Calculated properties

When YCoAl5 (space group P4/mmm) (+2% uniaxial strain along [100]) is calculated with HSE06 hybrid DFT, the near-Fermi-level density of states (DOS, window half-width ≈ 0.2 eV) is 0.227 states/eV per atom, the strain energy per atom is 4.312 meV/atom and the axial stress under uniaxial loading (tensile positive) is 4.011 GPa. We ran r2SCAN meta-GGA on cubic GaMn2Cr (space group Fm-3m) (-1.2% biaxial strain in the (001) plane) (remark: doubtful: the run may have ended in a false, metastable or unconverged electronic or spin state; without LO-TO splitting) and found that its highest Γ-point phonon frequency is 253 cm-1. We ran rVV10 on monoclinic PtGeS2Se (space group C2/m) and found that its V/N is 23 Å³ per atom. When Tl3VO4 (space group Imm2) is calculated with evGW@r2SCAN (remark: doubtful: the step to a band edge, which was taken from another method's bands, may not hold here), the calculated bandgap energy is 3.9 eV. We ran HSE12s on monoclinic Cu2FeSr3O6 (space group C2/m) and found that its largest atomic spin magnetic moment is 3.639 Bohr magnetons. When CuAl4GaO8 (space group R3m) is calculated with TM, the V/N is 9 Å³ per atom. When CsMgAuSe2 (space group Cmme) is calculated with DFT (PBEsol), the V/N is 29 Å³ per atom. When cubic BiNaK2 (space group F-43m) is calculated with HSE06 hybrid DFT, the calculated bandgap energy is 0.5 eV. When orthorhombic Cu4BaAs2 (space group Cmmm) (at 5 GPa) is calculated with r2SCAN meta-GGA, the maximum first-shell Cu–neighbour separation r_max is 2.854 Å and the volume change is -6.080 %. We ran PET-OMat-S+D3(BJ) (machine-learned potential) on rhombohedral Bi3SbSe2Te4 (space group R3m) (-0.75% uniaxial strain along [1-100]) and found that its lowest optical phonon frequency at Γ (imaginary shown as negative) is 19.29 cm-1. When monoclinic In2PSb (space group Cm) is calculated with r2SCAN meta-GGA, the V/N is 30 Å³ per atom. When ScZnNiIn (space group F-43m) is calculated with HSE06 hybrid DFT, the near-Fermi-level density of states (DOS, window half-width ≈ 0.2 eV) is 0.346 states/eV per atom, the Fermi velocity averaged over the Fermi surface is 6.240 10⁵ m/s, the G_VRH is 43.64 GPa, the VRH Young's modulus is 114.7 GPa, the elastic modulus C11 is 131.0 GPa and the elastic modulus C12 is 88.23 GPa. When orthorhombic BiZnTe (space group Pmn21) is calculated with SevenNet-0 (machine-learned potential) (remark: doubtful: it relaxed to a cell whose proportions differ from the given one's by over 8%; without LO-TO splitting), the highest Γ-point phonon frequency is 117 cm-1. We ran DFT-LDA on monoclinic SbTe5 (space group P2/m) (+1% biaxial strain in the (001) plane) and found that its near-Fermi-level density of states (DOS, window half-width ≈ 0.2 eV) is 0.533 states/eV per atom and its mean in-plane stress σ∥ (positive = tensile) is 0.396 GPa. We ran DFT (PBEsol) on monoclinic YLaAg2Se4 (space group P2/m) and found that its V/N is 24 Å³ per atom. When In3GaPSb3 (space group R3m) is calculated with r2SCAN meta-GGA (remark: without LO-TO splitting), the highest Γ-point phonon frequency is 302 cm-1. We ran r2SCAN+D3(BJ)-ATM on monoclinic Nb4W5 (space group C2/m) and found that its V/N is 17 Å³ per atom. When orthorhombic Al3InP2As2 (space group Amm2) is calculated with DFT (PBEsol) (remark: without LO-TO splitting), the highest Γ-point phonon frequency is 405 cm-1. We ran DFT-LDA on tetragonal Ga2AgKS4 (space group I-42m) and found that its V/N is 23 Å³ per atom. When tetragonal NbTiLa2Ge2 (space group P-4m2) is calculated with DFT (PBEsol), the lowest optical phonon frequency at Γ (imaginary shown as negative) is 74.59 cm-1. We ran SevenNet-0 (machine-learned potential) on BaNbP2O8 (space group C2/m) and found that its V/N is 15 Å³ per atom. We ran PBEsol+DMFT on tetragonal PtNiMo2Ti8 (space group I4/mmm) (+0.75% biaxial strain in the (100) plane) and found that its maximum dynamically screened moment of a d shell in the paramagnetic state is 0.192 Bohr magnetons, its maximum instantaneous local moment of a d shell is 1.757 Bohr magnetons and its quasiparticle mass renormalisation is 1.189. We ran vdW-DF3-opt1 on tetragonal RbCs3Te2 (space group P-4m2) (+1.5% biaxial strain in the (001) plane) and found that its strain energy per atom is 1.426 meV/atom and its mean in-plane stress σ∥ (positive = tensile) is 0.280 GPa. We ran r2SCAN meta-GGA on NiCu (space group Pm-3m) (on the lattice of PdCu) and found that its near-Fermi-level density of states (DOS, window half-width ≈ 0.2 eV) is 1.129 states/eV per atom, its Fermi velocity averaged over the Fermi surface is 3.099 10⁵ m/s, its degree of spin polarisation around EF is -65.60 % and its largest atomic spin magnetic moment is 0.561 Bohr magnetons. When Nb8CuAg3 (space group I4mm) is calculated with PET-OMAD-S (machine-learned potential), the V/N is 17 Å³ per atom. We ran r2SCAN meta-GGA on cubic TaScCa2O6 (space group Fm-3m) and found that its mean electronic dielectric constant ε∞ is 4.303, its static refractive index n(0) averaged over directions is 2.074 and its birefringence (ne − no) is 0.000. When orthorhombic Al3NPAs (space group Imm2) is calculated with r2SCAN meta-GGA, the lowest optical phonon frequency at Γ (imaginary shown as negative) is 112.7 cm-1, the average lattice thermal conductivity at 300 K is 25.45 W/(m·K) and the directionally averaged lattice thermal conductivity at 300 K without isotope scattering is 25.45 W/(m·K). We ran DFT (PBEsol) on tetragonal AlGaNiCu (space group P4mm) and found that its electrical resistivity at 300 K is 8 μΩ-cm. When rhombohedral CsSbSe2 (space group R3m) is calculated with N12, the calculated smallest direct gap is 1.040 eV. We ran PET-OMAD-S (machine-learned potential) on tetragonal AlGa2TlAs4 (space group I-42m) (remark: without LO-TO splitting) and found that its highest Γ-point phonon frequency is 358 cm-1. When monoclinic In2SiGeS6 (space group Cm) is calculated with rVV10 (remark: doubtful), the length of lattice vector c is 10.39 Å. When GeSi3 (space group Cmcm) is calculated with mTASK, the calculated smallest direct gap is 1.289 eV.